Computed values

| Compound | Space group | System | Theory | Result |
|---|---|---|---|---|
| Sr4PtCu3 | No. 25 | - | DFT (PBEsol) | V/N 26.6 Å³ per atom |
| MnFe14Al | No. 65 | (112) facet | r2SCAN meta-GGA | surface energy 2.49 J m-2 |
| CuGaGeTe4 | No. 82 | - | Boltzmann equation in r2SCAN+rVV10 | ratio of κL in the most conductive direction to that in the least conductive at 300 K (Boltzmann transport, r²SCAN) 1.11; smallest principal value of the lattice thermal conductivity tensor at 300 K from the Boltzmann transport equation with r²SCAN 4.63 W m⁻¹ K⁻¹; mode-averaged phonon linewidth normalized by frequency at 300 K in r2SCAN with van der Waals corrections 1.2 %; r2SCAN BTE lattice thermal conductivity at 300 K, averaged over x, y and z 4.96 W m⁻¹ K⁻¹ |
| ScZrRu2 | No. 225 | - | r2SCAN meta-GGA | electron–phonon coupling constant times mean square phonon energy (r2SCAN, including any spin–orbit correction) 67 meV²; r2SCAN logarithmically averaged phonon energy ħω_log, with the spin-orbit coupling correction if any 18.8 meV |
| ordered Mg0.2Zn0.8Se | No. 36 | - | r2SCAN meta-GGA | formation enthalpy -0.97 eV/atom |
| CrB-type NbB | Cmcm | - | r2SCAN meta-GGA | formation enthalpy -0.86 eV/atom |
| LuYO2(O2) | P3m1 | - | r2SCAN+rVV10 | magnetization M 0.00 μB/atom |
| La2O2(O2) | No. 12 | - | r2SCAN meta-GGA | V/N 15.5 Å³ per atom |
| Zr3Sb | No. 82 | (001) facet | r2SCAN meta-GGA | workfunction 3.54 eV |
| FeOsSi2 | No. 4 | - | r2SCAN meta-GGA | percentage of the positive CTE contribution offset by negative-Grüneisen modes at 300 K (r2SCAN) 0.00 %; fully quasi-harmonic mean linear thermal expansivity at T = 300 K computed with r2SCAN 8.6 ppm/K |
| Cu2BeGeTe4 | No. 82 | (101) facet | r2SCAN+rVV10 | surface energy 0.59 J m-2 |
| strontium pentafluoroaluminate (SrAlF5) | No. 14 | - | the Bethe-Salpeter equation (on r2SCAN's bands) | Bethe-Salpeter binding energy Eb of the first singlet exciton 1.488 eV; singlet–triplet energy gap ΔEST 195.8 meV; E(first non-dark singlet) − E(S1) 0.000 meV |
| PbLu2Se4 | No. 62 | - | r2SCAN meta-GGA | formation enthalpy -1.68 eV/atom |
| mercury thioindate (HgIn2S4) | No. 227 | wavelength: 355, thickness: 2000, diameter: 50, bias: 3, gap: HSE06, bands: hse06 | AMSET (on HSE06's bands) | electron mobility in the photodiode 336.9 cm² V⁻¹ s⁻¹; hole mobility in the photodiode 10.5 cm² V⁻¹ s⁻¹ |
| SiPN3 | No. 4 | - | HSE06 hybrid DFT | calculated electronic band gap 5.80 eV |
| Hf4PdC3 | No. 194 | temperature: 300, grain: 20 | r2SCAN+rVV10 | relative weight of four-phonon processes in the scattering of heat-conducting phonons at 300 K (r2SCAN Boltzmann transport) 5.5 %; phonon mean-free-path at a normalised accumulated thermal conductivity of 0.5 at 300 K (Peierls–Boltzmann equation, r²SCAN) 22.0 nm |